We ran HSE06 on a V_O[0] center (next to 2 Cu) in Ba₃RuCu₂O₉ (space group P-3m1, trigonal) (30-atom host supercell) and found that its N(E) within ~0.4 eV of EF is 0.086 states/eV per atom, its degree of spin polarisation around EF is 40.97 %, its total magnetization of the cell is 5.979 Bohr magnetons and its largest local magnetic moment (spin contribution) is 1.170 Bohr magnetons.
We ran PBEsol on AgCu₈(10-11) (space group R-3, rhombohedral) (d_slab = 7.6 Å) and found that its N(E) within ~0.2 eV of EF is 0.336 states/eV per atom.